Calculated properties

Within r2SCAN meta-GGA, monoclinic cesium rubidium vanadium oxide Cs₃RbV₂O₇ (#12) is found to have a volume of 21 Å³ per atom.
Within r²SCAN+rVV10, monoclinic Sn₄SiSe₆ (#9) is found to have a volume of 30 Å³ per atom.